## KICl2 (potassium dichloroiodate) in R-3m
HSE03 results
remark: without LO-TO splitting
highest Γ-point phonon frequency: 266 cm⁻¹

## VMoF6 in R-3, uniaxial strain ε = +2.25% along [11-20]
HISS results
largest atomic spin magnetic moment: 2.038 μ_B
strain-induced change in total energy: 0.714 meV per atom
applied uniaxial stress (σ > 0 for tension): 0.730 GPa

## MoPd4 in I4/m
SevenNet-l3i5 (machine-learned potential) results
remark: without LO-TO splitting
highest Γ-point phonon frequency: 189 cm⁻¹

## MgCu2SnTe4 in I-42m
PBE0 results
computed direct band gap: 1.626 eV

## LuScZnIn in I4/mmm, -3% (110) biaxial strain
SG4 results
DOS within ~0.2 eV of EF: 0.705 states/eV per atom
strain-induced change in total energy: 9.814 meV per atom
mean in-plane stress σ∥ (positive = tensile): -2.401 GPa

## AsSeCl in P3m1
PET-OMat-S+D3(BJ) (machine-learned potential) results
cell volume per atom: 24.1 Å³ per atom

## Ca4MgTe5 in Immm, +2% (001) biaxial strain
r2SCAN meta-GGA results
computed energy band gap: 2.03 eV

## K2PbCl6 (potassium hexachloroplumbate) in P-3m1
optB86b-vdW results
average electron effective mass: 0.42 m_e

## H5NCl2 in Imm2, P = 4 GPa
DFT-LDA results
cell volume per atom: 10.9 Å³ per atom

## SrScPO in Pmc21
WC results
remark: doubtful: it includes the strain energy of another functional's geometry
ΔEf: -2.13 eV per atom

## SrAl2C2 in P-3m1
PET-MAD-S 1.6 (machine-learned potential) results
compression modulus: 114 GPa

## BaSrZnAl in R3m
DFT (PBEsol) results
bulk resistivity at room temperature: 122.5 micro-ohm cm